First-principles data

Calculations on C9H6O7Sr (space group P-1) with r2SCAN+rVV10 shifted to the HSE06 gap yield a refractive index at 589 nm for light polarized at 10° to b of 1.58, a refractive index at 589 nm in a direction 31° from the a axis of 1.85 and a RI at 589 nm (28° from the c axis) of 1.93.